Simulation summary

Calculations on CdS in P63mc (+0.75% uniaxial strain along [0001]) with HSE06@PBE yield a calculated energy gap of 2.05 eV. Experiment gives unstrained CdS (cubic, F-43m) a band gap of 2.5 eV (298 K).